First-principles data

- Al8CO4N4 (space group P3): r²SCAN heat of formation -2.07 eV atom⁻¹
- Ba<sub>4</sub>SrAs<sub>4</sub> (space group Cmce, orthorhombic): r²SCAN density ρ 5.06 g/cm³, energy above the lowest-energy combination of other phases 1 meV/atom, cohesive energy 3.74 eV atom⁻¹